DFT results

DFT (r2SCAN) gives Co8Pt intermetallic [I4/mmm] a D(E) averaged from about 0.4 eV below to about 0.4 eV above EF of 0.802 states/eV per atom, a spin polarisation near the Fermi level of -66.41 % and a largest local spin magnetic moment μ_spin of 1.992 μB. DFT (r2SCAN) gives L12 Ni3Si a D(E) averaged from about 0.4 eV below to about 0.4 eV above EF of 0.603 states/eV per atom, a shear modulus (VRH average) of 117.9 GPa, an E_VRH of 303.4 GPa, a second-order elastic constant C11 of 348.3 GPa, a second-order elastic constant C12 of 181.2 GPa and a second-order elastic constant C44 of 148.5 GPa. When it is measured, the Young's modulus is 139.3 GPa. hybrid DFT (HSE06) predicts that a Ta_Zr center (8-fold site) in D88 Zr5Si3 (1 in 20) has a D(E) averaged from about 0.4 eV below to about 0.4 eV above EF of 0.376 states/eV per atom. r²SCAN+D3(BJ)-ATM gives a neutral V_O center (site 1 of 3) in strontium niobium oxide Sr3Nb2O7 [I4/mmm] (24-atom cell) a D(E) averaged from about 0.4 eV below to about 0.4 eV above EF of 0.421 states/eV per atom. DFT (r2SCAN) predicts that V substituting for Ti in TiCu2Al [Fm-3m] (12.5% V) has a D(E) averaged from about 0.4 eV below to about 0.4 eV above EF of 0.434 states/eV per atom, a spin polarisation near the Fermi level of 14.50 %, a net spin magnetic moment per cell of 1.995 μB and a largest local spin magnetic moment μ_spin of 2.108 μB. HISS gives a neutral Va_Si center (next to 4 Si, 2 Ta, 1 Ti and 1 V) in titanium tantalum vanadium silicide TiTa2VSi8 [C2] (36-atom cell) a D(E) averaged from about 0.4 eV below to about 0.4 eV above EF of 0.289 states/eV per atom. DFT (PBEsol) predicts that Fe4CoPd2Ni intermetallic [I4/mmm] has a D(E) averaged from about 0.4 eV below to about 0.4 eV above EF of 0.899 states/eV per atom, a spin polarisation near the Fermi level of -45.42 % and a largest local spin magnetic moment μ_spin of 2.775 μB. BLYP predicts that IrCoNi2Al4 intermetallic [I4mm] has a D(E) averaged from about 0.4 eV below to about 0.4 eV above EF of 0.488 states/eV per atom.